DFT (r2SCAN) gives ThAlGeSi (P-3m1) (species: H2 O2) an energy released on H2 uptake of 0.31 eV per molecule, a first-step H2 uptake by mass of 1.05 %, an energy released on O2 uptake of 10.86 eV per molecule and a first-step O2 uptake by mass of 6.7 %.